Q: What does DFT-PBEsol give for a (010)-oriented HfTiN surface in Cmmm (15.0 Å slab)?
A: The work function Φ is 3.61 eV.

Task: estimate the DFT (LDA) result for ScGa2Al3N6 in Cm.
Answer: average electron effective mass 0.44 mₑ

Q: What does DFT-r2SCAN give for ordered Hf0.6Zr0.4C in R-3m (remark: doubtful: it includes the strain energy of another functional's geometry)?
A: The E_form is -1.13 eV/atom.

Task: estimate the DFT-PBE result for the (10-10) surface of NiAs-type PtSb in P63/mmc (14.6 Å film).
Answer: γ_surf 0.54 J/m^2

Task: estimate the r2SCAN+D3(BJ) result for Sb3GaSeS3Te2 in Cm.
Answer: average electron effective mass 0.30 mₑ

Q: What does DFT (LDA) give for a 2D sheet of ordered As2S1.5Se1.5 in Cm (1-layer slab)?
A: The reciprocal of the direction-averaged inverse hole effective mass is 0.402 mₑ.

Q: What does SCAN give for a neutral Li interstitial in β-MoSi2 in P6222 (27-atom cell)?
A: The theoretical largest E_g near the Fermi energy is 0.215 eV and the theoretical HOMO-LUMO energy gap ΔE_HL is 0.000 eV.

Task: estimate the PET-OMat-S+D3(BJ) (machine-learned potential) result for ordered Cd0.5Hg0.5Te in R3m.
Answer: E_form -0.22 eV/atom

Q: What does PBE+D3(BJ) give for ZrSnN2Cl2 in C2/m?
A: The reciprocal of the direction-averaged inverse hole effective mass is 1.615 mₑ.

Q: What does PET-MAD-S 1.6 (machine-learned potential) give for a neutral Ti vacancy (next to 12 Re and 4 Ti) in Re24Ti5 in I-43m (29-atom cell, Re-rich)?
A: The formation energy is 3.47 eV.

Task: estimate the DFT-r2SCAN result for a neutral P vacancy (next to 3 Ga and 1 In) in CuPt-ordered InGaP2 in R3m (28-atom cell).
Answer: theoretical largest E_g near the Fermi energy 0.910 eV and theoretical HOMO-LUMO energy gap ΔE_HL 0.000 eV
As measured, undoped InGaP2 (CuPt-ordered, R3m) has a band gap of 1.8 eV (298 K, spontaneously ordered sample, approximate value).

Q: What does DFT-r2SCAN give for Ge substituting for As in Nb3As in Pm-3n (12.5% Ge)?
A: The electronic DOS in a window of about ±0.4 eV centered on the Fermi energy is 0.727 states/eV per atom.